Simulation summary

At the scalar-relativistic r2SCAN level, the Pd + Ag system (two neutral atoms in free space) (in the lowest electronic state located) shows a highest occupied molecular orbital energy at a separation of 1.4 Å of -4.17 eV, a highest occupied molecular orbital energy at a separation of 1.5 Å of -4.27 eV, a highest occupied molecular orbital energy at a separation of 1.6 Å of -4.59 eV, a highest occupied molecular orbital energy at a separation of 1.8 Å of -5.32 eV, a highest occupied molecular orbital energy at a separation of 2 Å of -5.44 eV and a highest occupied molecular orbital energy at a separation of 2.2 Å of -5.17 eV.
At the scalar-relativistic r2SCAN level, the Be + O system (two neutral atoms in free space) (in the lowest electronic state located) shows a highest occupied molecular orbital energy at a separation of 0.6 Å of -4.32 eV, a highest occupied molecular orbital energy at a separation of 0.7 Å of -4.74 eV, a highest occupied molecular orbital energy at a separation of 0.8 Å of -5.13 eV, a highest occupied molecular orbital energy at a separation of 0.9 Å of -5.43 eV, a highest occupied molecular orbital energy at a separation of 1 Å of -5.96 eV and a highest occupied molecular orbital energy at a separation of 1.1 Å of -6.41 eV.
According to scalar-relativistic r2SCAN, an isolated pair of neutral Si and Pb atoms (lowest electronic state found) has a highest occupied molecular orbital energy at a separation of 2 Å of -5.24 eV and a highest occupied molecular orbital energy at a separation of 2.2 Å of -4.91 eV.
At the scalar-relativistic r2SCAN level, the Ba + Ta system (two neutral atoms in free space) (in the lowest electronic state located) shows a highest occupied molecular orbital energy at a separation of 2.6 Å of -2.77 eV.
At the scalar-relativistic r2SCAN level, an isolated pair of neutral Rb and Ir atoms (lowest electronic state found) shows a highest occupied molecular orbital energy at a separation of 0.8 Å of -3.95 eV, a highest occupied molecular orbital energy at a separation of 0.9 Å of -5.27 eV, a highest occupied molecular orbital energy at a separation of 1 Å of -6.32 eV, a highest occupied molecular orbital energy at a separation of 1.1 Å of -5.96 eV, a highest occupied molecular orbital energy at a separation of 1.2 Å of -5.70 eV and a highest occupied molecular orbital energy at a separation of 1.3 Å of -5.50 eV.
According to scalar-relativistic r2SCAN, an isolated neutral Cr–Cr atom pair (in the lowest electronic state located) has a highest occupied molecular orbital energy at a separation of 1.1 Å of -3.97 eV, a highest occupied molecular orbital energy at a separation of 1.2 Å of -4.06 eV, a highest occupied molecular orbital energy at a separation of 1.3 Å of -4.15 eV, a highest occupied molecular orbital energy at a separation of 1.4 Å of -4.30 eV, a highest occupied molecular orbital energy at a separation of 1.5 Å of -4.44 eV and a highest occupied molecular orbital energy at a separation of 1.6 Å of -4.57 eV.
At the scalar-relativistic r2SCAN level, an isolated pair of neutral Ar and Hf atoms (lowest electronic state found) shows a highest occupied molecular orbital energy at a separation of 2.2 Å of -3.05 eV, a highest occupied molecular orbital energy at a separation of 2.4 Å of -3.14 eV, a highest occupied molecular orbital energy at a separation of 2.6 Å of -3.43 eV, a highest occupied molecular orbital energy at a separation of 2.8 Å of -3.51 eV, a highest occupied molecular orbital energy at a separation of 3 Å of -3.55 eV and a highest occupied molecular orbital energy at a separation of 3.25 Å of -3.60 eV.
According to scalar-relativistic r2SCAN, an isolated pair of neutral Fe and Sb atoms (lowest electronic state found) has a highest occupied molecular orbital energy at a separation of 1.3 Å of -4.51 eV, a highest occupied molecular orbital energy at a separation of 1.4 Å of -4.45 eV, a highest occupied molecular orbital energy at a separation of 1.5 Å of -4.52 eV, a highest occupied molecular orbital energy at a separation of 1.6 Å of -4.75 eV, a highest occupied molecular orbital energy at a separation of 1.8 Å of -4.72 eV and a highest occupied molecular orbital energy at a separation of 2 Å of -4.96 eV.
At the scalar-relativistic r2SCAN level, the C + Sb system (two neutral atoms in free space) (in the lowest electronic state located) shows a highest occupied molecular orbital energy at a separation of 1.1 Å of -3.80 eV, a highest occupied molecular orbital energy at a separation of 1.2 Å of -4.87 eV, a highest occupied molecular orbital energy at a separation of 1.3 Å of -5.74 eV, a highest occupied molecular orbital energy at a separation of 1.4 Å of -6.36 eV, a highest occupied molecular orbital energy at a separation of 1.5 Å of -6.80 eV and a highest occupied molecular orbital energy at a separation of 1.6 Å of -6.92 eV.
At the scalar-relativistic r2SCAN level, the Al + K system (two neutral atoms in free space) (in the lowest electronic state located) shows a highest occupied molecular orbital energy at a separation of 0.9 Å of -2.94 eV, a highest occupied molecular orbital energy at a separation of 1 Å of -3.00 eV, a highest occupied molecular orbital energy at a separation of 1.1 Å of -2.97 eV, a highest occupied molecular orbital energy at a separation of 1.2 Å of -3.02 eV, a highest occupied molecular orbital energy at a separation of 1.3 Å of -3.10 eV and a highest occupied molecular orbital energy at a separation of 1.4 Å of -3.17 eV.
At the scalar-relativistic r2SCAN level, the Cl + Tl system (two neutral atoms in free space) (in the lowest electronic state located) shows a highest occupied molecular orbital energy at a separation of 0.3 Å of -4.06 eV, a highest occupied molecular orbital energy at a separation of 0.35 Å of -2.30 eV, a highest occupied molecular orbital energy at a separation of 0.4 Å of -3.30 eV, a highest occupied molecular orbital energy at a separation of 0.45 Å of -3.06 eV, a highest occupied molecular orbital energy at a separation of 0.5 Å of -2.38 eV and a highest occupied molecular orbital energy at a separation of 0.6 Å of -2.71 eV.
According to scalar-relativistic r2SCAN, the H + Te system (two neutral atoms in free space) (in the lowest electronic state located) has a highest occupied molecular orbital energy at a separation of 0.05 Å of -6.91 eV, a highest occupied molecular orbital energy at a separation of 0.07 Å of -6.89 eV, a highest occupied molecular orbital energy at a separation of 0.1 Å of -6.84 eV, a highest occupied molecular orbital energy at a separation of 0.125 Å of -6.82 eV, a highest occupied molecular orbital energy at a separation of 0.15 Å of -6.81 eV and a highest occupied molecular orbital energy at a separation of 0.2 Å of -6.77 eV.
At the scalar-relativistic r2SCAN level, the Y + Xe system (two neutral atoms in free space) (in the lowest electronic state located) shows a highest occupied molecular orbital energy at a separation of 0.35 Å of -5.06 eV, a highest occupied molecular orbital energy at a separation of 0.4 Å of -3.73 eV, a highest occupied molecular orbital energy at a separation of 0.45 Å of -3.59 eV, a highest occupied molecular orbital energy at a separation of 0.5 Å of -4.91 eV, a highest occupied molecular orbital energy at a separation of 0.6 Å of -3.05 eV and a highest occupied molecular orbital energy at a separation of 0.7 Å of -2.99 eV.
According to scalar-relativistic r2SCAN, an isolated pair of neutral P and In atoms (lowest electronic state found) has a highest occupied molecular orbital energy at a separation of 2 Å of -5.48 eV and a highest occupied molecular orbital energy at a separation of 2.2 Å of -5.13 eV.
According to scalar-relativistic r2SCAN, an isolated pair of neutral P and Co atoms (lowest electronic state found) has a highest occupied molecular orbital energy at a separation of 0.5 Å of -4.85 eV, a highest occupied molecular orbital energy at a separation of 0.6 Å of -5.56 eV, a highest occupied molecular orbital energy at a separation of 0.7 Å of -4.53 eV, a highest occupied molecular orbital energy at a separation of 0.8 Å of -5.28 eV, a highest occupied molecular orbital energy at a separation of 0.9 Å of -4.82 eV and a highest occupied molecular orbital energy at a separation of 1 Å of -4.48 eV.
According to scalar-relativistic r2SCAN, the Sc + Tl system (two neutral atoms in free space) (in the lowest electronic state located) has a highest occupied molecular orbital energy at a separation of 0.7 Å of -3.85 eV, a highest occupied molecular orbital energy at a separation of 0.8 Å of -2.97 eV, a highest occupied molecular orbital energy at a separation of 0.9 Å of -2.31 eV, a highest occupied molecular orbital energy at a separation of 1 Å of -3.56 eV, a highest occupied molecular orbital energy at a separation of 1.1 Å of -3.50 eV and a highest occupied molecular orbital energy at a separation of 1.2 Å of -3.24 eV.
At the scalar-relativistic r2SCAN level, an isolated pair of neutral K and Zr atoms (lowest electronic state found) shows a highest occupied molecular orbital energy at a separation of 1.2 Å of -3.75 eV, a highest occupied molecular orbital energy at a separation of 1.3 Å of -3.46 eV, a highest occupied molecular orbital energy at a separation of 1.4 Å of -3.37 eV, a highest occupied molecular orbital energy at a separation of 1.5 Å of -3.30 eV, a highest occupied molecular orbital energy at a separation of 1.6 Å of -3.25 eV and a highest occupied molecular orbital energy at a separation of 1.8 Å of -3.03 eV.
According to scalar-relativistic r2SCAN, the Sr + Pt system (two neutral atoms in free space) (in the lowest electronic state located) has a highest occupied molecular orbital energy at a separation of 0.35 Å of -4.53 eV, a highest occupied molecular orbital energy at a separation of 0.4 Å of -1.91 eV, a highest occupied molecular orbital energy at a separation of 0.45 Å of -1.66 eV, a highest occupied molecular orbital energy at a separation of 0.5 Å of -2.77 eV, a highest occupied molecular orbital energy at a separation of 0.6 Å of -2.58 eV and a highest occupied molecular orbital energy at a separation of 0.7 Å of -2.26 eV.
At the scalar-relativistic r2SCAN level, an isolated pair of neutral Cr and Kr atoms (lowest electronic state found) shows a highest occupied molecular orbital energy at a separation of 1.2 Å of -4.71 eV, a highest occupied molecular orbital energy at a separation of 1.3 Å of -4.36 eV, a highest occupied molecular orbital energy at a separation of 1.4 Å of -3.99 eV, a highest occupied molecular orbital energy at a separation of 1.5 Å of -3.69 eV, a highest occupied molecular orbital energy at a separation of 1.6 Å of -3.49 eV and a highest occupied molecular orbital energy at a separation of 1.8 Å of -2.84 eV.
At the scalar-relativistic r2SCAN level, the Cr + Pb system (two neutral atoms in free space) (in the lowest electronic state located) shows a highest occupied molecular orbital energy at a separation of 1.3 Å of -4.29 eV, a highest occupied molecular orbital energy at a separation of 1.4 Å of -3.83 eV, a highest occupied molecular orbital energy at a separation of 1.5 Å of -4.14 eV, a highest occupied molecular orbital energy at a separation of 1.6 Å of -4.39 eV, a highest occupied molecular orbital energy at a separation of 1.8 Å of -4.57 eV and a highest occupied molecular orbital energy at a separation of 2 Å of -4.32 eV.
At the scalar-relativistic r2SCAN level, the Si + Au system (two neutral atoms in free space) (in the lowest electronic state located) shows a highest occupied molecular orbital energy at a separation of 2 Å of -4.44 eV.
According to scalar-relativistic r2SCAN, the P + Cr system (two neutral atoms in free space) (in the lowest electronic state located) has a highest occupied molecular orbital energy at a separation of 1.8 Å of -5.12 eV and a highest occupied molecular orbital energy at a separation of 2 Å of -5.26 eV.
According to scalar-relativistic r2SCAN, an isolated pair of neutral Sc atoms (lowest electronic state found) has a highest occupied molecular orbital energy at a separation of 1.1 Å of -3.26 eV, a highest occupied molecular orbital energy at a separation of 1.2 Å of -2.61 eV, a highest occupied molecular orbital energy at a separation of 1.3 Å of -2.23 eV, a highest occupied molecular orbital energy at a separation of 1.4 Å of -2.03 eV, a highest occupied molecular orbital energy at a separation of 1.5 Å of -1.96 eV and a highest occupied molecular orbital energy at a separation of 1.6 Å of -2.83 eV.
At the scalar-relativistic r2SCAN level, the Na + Cu system (two neutral atoms in free space) (in the lowest electronic state located) shows a highest occupied molecular orbital energy at a separation of 1.6 Å of -4.26 eV, a highest occupied molecular orbital energy at a separation of 1.8 Å of -4.39 eV, a highest occupied molecular orbital energy at a separation of 2 Å of -4.27 eV and a highest occupied molecular orbital energy at a separation of 2.2 Å of -4.00 eV.
At the scalar-relativistic r2SCAN level, the Si + Y system (two neutral atoms in free space) (in the lowest electronic state located) shows a highest occupied molecular orbital energy at a separation of 0.2 Å of -1.47 eV, a highest occupied molecular orbital energy at a separation of 0.25 Å of -5.68 eV, a highest occupied molecular orbital energy at a separation of 0.3 Å of -4.80 eV, a highest occupied molecular orbital energy at a separation of 0.35 Å of -3.94 eV, a highest occupied molecular orbital energy at a separation of 0.4 Å of -3.31 eV and a highest occupied molecular orbital energy at a separation of 0.45 Å of -2.69 eV.
At the scalar-relativistic r2SCAN level, the V + Nb system (two neutral atoms in free space) (in the lowest electronic state located) shows a highest occupied molecular orbital energy at a separation of 1.2 Å of -3.28 eV, a highest occupied molecular orbital energy at a separation of 1.3 Å of -2.74 eV, a highest occupied molecular orbital energy at a separation of 1.4 Å of -2.42 eV, a highest occupied molecular orbital energy at a separation of 1.5 Å of -3.34 eV, a highest occupied molecular orbital energy at a separation of 1.6 Å of -3.57 eV and a highest occupied molecular orbital energy at a separation of 1.8 Å of -3.98 eV.
According to scalar-relativistic r2SCAN, the Mg + La system (two neutral atoms in free space) (in the lowest electronic state located) has a highest occupied molecular orbital energy at a separation of 0.6 Å of -3.83 eV, a highest occupied molecular orbital energy at a separation of 0.7 Å of -3.22 eV, a highest occupied molecular orbital energy at a separation of 0.8 Å of -3.30 eV, a highest occupied molecular orbital energy at a separation of 0.9 Å of -3.28 eV, a highest occupied molecular orbital energy at a separation of 1 Å of -3.21 eV and a highest occupied molecular orbital energy at a separation of 1.1 Å of -3.16 eV.
At the scalar-relativistic r2SCAN level, an isolated pair of neutral Ne and Ru atoms (lowest electronic state found) shows a highest occupied molecular orbital energy at a separation of 0.5 Å of -5.20 eV, a highest occupied molecular orbital energy at a separation of 0.6 Å of -5.26 eV, a highest occupied molecular orbital energy at a separation of 0.7 Å of -5.03 eV, a highest occupied molecular orbital energy at a separation of 0.8 Å of -4.65 eV, a highest occupied molecular orbital energy at a separation of 0.9 Å of -4.28 eV and a highest occupied molecular orbital energy at a separation of 1 Å of -4.48 eV.
According to scalar-relativistic r2SCAN, the Nb + Pt system (two neutral atoms in free space) (in the lowest electronic state located) has a highest occupied molecular orbital energy at a separation of 0.35 Å of -2.22 eV, a highest occupied molecular orbital energy at a separation of 0.4 Å of -2.08 eV, a highest occupied molecular orbital energy at a separation of 0.45 Å of -2.49 eV, a highest occupied molecular orbital energy at a separation of 0.5 Å of -3.53 eV, a highest occupied molecular orbital energy at a separation of 0.6 Å of -2.55 eV and a highest occupied molecular orbital energy at a separation of 0.7 Å of -3.63 eV.
At the scalar-relativistic r2SCAN level, an isolated pair of neutral Be and Tc atoms (lowest electronic state found) shows a highest occupied molecular orbital energy at a separation of 0.1 Å of -4.55 eV, a highest occupied molecular orbital energy at a separation of 0.125 Å of -4.66 eV, a highest occupied molecular orbital energy at a separation of 0.15 Å of -4.75 eV, a highest occupied molecular orbital energy at a separation of 0.2 Å of -4.86 eV, a highest occupied molecular orbital energy at a separation of 0.25 Å of -4.92 eV and a highest occupied molecular orbital energy at a separation of 0.3 Å of -3.96 eV.
According to scalar-relativistic r2SCAN, the Y + Sb system (two neutral atoms in free space) (in the lowest electronic state located) has a highest occupied molecular orbital energy at a separation of 0.7 Å of -4.30 eV, a highest occupied molecular orbital energy at a separation of 0.8 Å of -4.33 eV, a highest occupied molecular orbital energy at a separation of 0.9 Å of -4.35 eV, a highest occupied molecular orbital energy at a separation of 1 Å of -4.17 eV, a highest occupied molecular orbital energy at a separation of 1.1 Å of -3.80 eV and a highest occupied molecular orbital energy at a separation of 1.2 Å of -3.32 eV.
At the scalar-relativistic r2SCAN level, an isolated pair of neutral Ge and Bi atoms (lowest electronic state found) shows a highest occupied molecular orbital energy at a separation of 0.8 Å of -2.17 eV, a highest occupied molecular orbital energy at a separation of 0.9 Å of -2.25 eV, a highest occupied molecular orbital energy at a separation of 1 Å of -2.57 eV, a highest occupied molecular orbital energy at a separation of 1.1 Å of -3.01 eV, a highest occupied molecular orbital energy at a separation of 1.2 Å of -3.48 eV and a highest occupied molecular orbital energy at a separation of 1.3 Å of -3.94 eV.